Formula & Space group & Functional & Intensity reflection coefficient at 450 nm [%] & Intensity reflection coefficient at 550 nm [%] & Intensity reflection coefficient at 633 nm [%] & Intensity reflection coefficient at 650 nm [%] \\
\hline
Fe4Al3Si & P4/mmm, tetragonal & r2SCAN & 45 & 47 & 48 & 48 \\